Si(100)-2×1 fully covered by H-Si-Si-H dimers, recoil ejection of SiH from the surface, kick 25° from the outward normal at a random open azimuth to the group SiH as a whole, which has 3 Si-Si bonds to the surface and whose Si lies 1.39 Å below the highest atom, 1.18 nm² cell at 0 K | r²SCAN (remark: Bader's method divides the host's own bonds unreliably) | atoms-in-molecules (AIM) charge on the kicked Si before the impulse 0.60 e | mean Bader charge on the bonded Si neighbors before the kick 0.22 e